First-principles data

Al6GaAs7 in I-4m2, point defect Li_i⁰, relative to the pure elements, supercell of 28 atoms by HSE06 (remark: doubtful: it includes the strain energy of another functional's geometry) → formation energy E_f 0.63 eV
Zn6MgSe7 in R3m, point defect V_Se⁰ (site 2 of 7), relative to the pure elements, supercell of 42 atoms by PBEsol+D3(BJ) (remark: doubtful: it includes the strain energy of another functional's geometry) → formation energy E_f 3.81 eV
Pd8Au in I4/mmm, neutral Au-on-Pd antisite (next to 2 Au and 10 Pd), 27-atom cell, Au-rich by BEEF-vdW (remark: doubtful: it includes the strain energy of another functional's geometry) → formation energy E_f -0.01 eV
GaIr7 in Fm-3m, point defect C_i⁰, 32-atom supercell, Ga-rich conditions by r2SCAN+rVV10 (remark: doubtful: it includes the strain energy of another functional's geometry) → formation energy E_f 2.68 eV